amorphous phase of InGaZnO4 (270 K/ps quench), O atom (bonded to 2 In and 1 Zn; 3.05 Å from the defect) at interstitial H (charge -1; as H on metal; nearest metals Ga at 1.6 Å, Ga at 2.3 Å, In at 2.5 Å, Ga at 3.0 Å and Ga at 3.2 Å) | DFT-r2SCAN (remark: such values missed their lab check; a learned potential made the glass; usually not the lowest form at this charge) | quadrupole coupling C_Q of ¹⁷O 5.95 MHz | field-gradient asymmetry η 0.81